* rhombohedral Ta2VB6 (R-3m, rhombohedral): DFT-PBEsol energy of formation -0.72 eV per atom
* trigonal RuRh (P-3m1, trigonal): optB88-vdW energy of formation -0.01 eV per atom
* hexagonal LuPdGe (P6_3mc, hexagonal): WC (remark: doubtful: it includes the strain energy of another functional's geometry) energy of formation -0.92 eV per atom
* orthorhombic ordered Zr0.75Hf0.25N (Cmmm, orthorhombic): PET-OMat-S (machine-learned potential) energy of formation -1.82 eV per atom
* cubic TiCuIrAl (F-43m, cubic): PET-OMAD-S (machine-learned potential) energy of formation -0.66 eV per atom
* Al3BN4 (P-43m): DFT (LDA) energy of formation -1.52 eV per atom
* monoclinic GaAl2P2N (Cm, monoclinic): PET-OMat-S (machine-learned potential) energy of formation -0.61 eV per atom
* hexagonal MoSiC2 (P6_3mc, hexagonal): DFT-PBEsol energy of formation 0.28 eV per atom
* hexagonal ZrC2 (P6/mmm, hexagonal): SCAN (remark: doubtful: it includes the strain energy of another functional's geometry) energy of formation 0.69 eV per atom
* VMoC (I-4m2): DFT-r2SCAN energy of formation -0.26 eV per atom
* trigonal ScAgS2 (P3m1, trigonal): SevenNet-0 (machine-learned potential) energy of formation -1.23 eV per atom
* wurtzite CdS (P63mc): DFT-PBEsol energy of formation -0.64 eV per atom [experiment: formation enthalpy = -162 kJ/mol (α (hexagonal), 298 K)]
* metacinnabar (HgS): LAK (remark: doubtful: it includes the strain energy of another functional's geometry) energy of formation -0.04 eV per atom [experiment: formation enthalpy = -54 kJ/mol (β, cubic)]
* rhombohedral WSiC2 (R3m, rhombohedral): PET-OMAD-S (machine-learned potential) energy of formation 0.28 eV per atom
* D019 Ti3In (P63/mmc): rev-vdW-DF2 (remark: doubtful: it includes the strain energy of another functional's geometry) energy of formation -0.15 eV per atom
* tetragonal Hf2ZrNbN4 (I-4m2, tetragonal): DFT-PBEsol energy of formation -1.72 eV per atom